Computed values

Task: estimate the r2SCAN result for LaNi4B (space group P6/mmm, No. 191).
Answer: bulk modulus B_0 155 GPa

Q: What does r2SCAN give for the (211) facet of Y2MgCu2 (space group P4/mbm, No. 127)?
A: The specific surface energy is 1.15 J m⁻².